First-principles data

Q: What does PET-OMat-S (machine-learned potential) give for AgCu2Al4 (space group Cmmm)?
A: The min. optical phonon freq. at Γ (imag. as negative) is 64.97 1/cm.

Q: What does PET-MAD-S 1.6 (machine-learned potential) give for tetragonal intermetallic ZrTi3Ag4 (space group P4mm)?
A: The min. optical phonon freq. at Γ (imag. as negative) is 54.82 1/cm.

Q: What does DFT-PBEsol give for tetragonal gold cadmium gallium oxide (AuCd2GaO4) (space group I-42m)?
A: The min. optical phonon freq. at Γ (imag. as negative) is -100.0 1/cm.

Q: What does PET-OMat-S (machine-learned potential) give for tetragonal hafnium rhodium copper silicide (HfRhCuSi2) (space group I-4m2)?
A: The min. optical phonon freq. at Γ (imag. as negative) is 114.4 1/cm.

Q: What does DFT-r2SCAN give for OII-HfO2 (-2.4% biaxial strain parallel to (001))?
A: The min. optical phonon freq. at Γ (imag. as negative) is 85.60 1/cm, the average high-frequency dielectric constant is 5.315 and the mean long-wavelength refractive index is 2.305.
When unstrained HfO2 (phase not stated) is measured, the electronic permittivity is 4 (refractive index squared) and the refractive index is 1.95 (infrared).

Task: estimate the DFT-PBEsol result for tetragonal Zr3GeO8 (space group I-42m) ((110) plane strained biaxially by +2%, remaining dimensions unchanged).
Answer: min. optical phonon freq. at Γ (imag. as negative) 112.4 1/cm, average high-frequency dielectric constant 5.275 and mean long-wavelength refractive index 2.297

Task: estimate the DFT (LDA) result for trigonal cesium thallium iodide (CsTl2I3) (space group P-3m1) (with the lattice vectors of CsK2I3).
Answer: min. optical phonon freq. at Γ (imag. as negative) 36.90 1/cm

Q: What does DFT-PBEsol give for cubic titanium indium nitride (Ti7InN2) (space group Fm-3m)?
A: The min. optical phonon freq. at Γ (imag. as negative) is 94.95 1/cm.

Q: What does DFT-r2SCAN give for orthorhombic NH4At (space group Imm2) (+1% biaxial strain parallel to (001)) (remark: doubtful: two programs disagree under PBEsol)?
A: The min. optical phonon freq. at Γ (imag. as negative) is -111.7 1/cm.

Q: What does DFT (LDA) give for wurtzite MgTe (space group P63mc) (-3% uniaxial strain along [11-20])?
A: The min. optical phonon freq. at Γ (imag. as negative) is 33.91 1/cm, the average high-frequency dielectric constant is 5.635 and the mean long-wavelength refractive index is 2.374.

Task: estimate the DFT-PBEsol result for In3AlP3As (space group Amm2).
Answer: min. optical phonon freq. at Γ (imag. as negative) 49.28 1/cm

Task: estimate the PET-MAD-S 1.6 (machine-learned potential) result for trigonal Sn2Si3C4Ge (space group P3m1) (ε_[11-20] = +0.5%, uniaxial).
Answer: min. optical phonon freq. at Γ (imag. as negative) 76.57 1/cm

Task: estimate the DFT-PBEsol result for cubic francium barium strontium fluoride (Fr2BaSrF6) (space group Fm-3m) ((111) plane strained biaxially by +2%, remaining dimensions unchanged).
Answer: min. optical phonon freq. at Γ (imag. as negative) -62.03 1/cm

Task: estimate the DFT-PBEsol result for rhombohedral magnesium zinc scandium oxide (MgZnSc4O8) (space group R3m).
Answer: min. optical phonon freq. at Γ (imag. as negative) 137.3 1/cm, average high-frequency dielectric constant 4.327, κ_l,avg (300 K) 13.10 W/mK, lattice thermal conductivity κ_⊥ (normal to c) at 300 K 13.93 W/mK, κ_L,c(300 K) 11.44 W/mK and isotropic average of the lattice thermal conductivity tensor at 300 K in the absence of isotopic disorder 13.23 W/mK

Task: estimate the DFT-PBEsol result for monoclinic K2MgZnSTe2 (space group Cm) (with the lattice vectors of K2ZnCdSTe2).
Answer: min. optical phonon freq. at Γ (imag. as negative) 58.84 1/cm, average high-frequency dielectric constant 5.158 and mean long-wavelength refractive index 2.271

Task: estimate the MACE-MPA-0 (machine-learned potential) result for triclinic CdScAlSe3Te (space group P1).
Answer: min. optical phonon freq. at Γ (imag. as negative) 48.77 1/cm